Computed values

## TaWMo2N4 in P-3m1, #164
DFT (LDA) results
N(E) within ~0.2 eV of EF: 0.328 states/eV per atom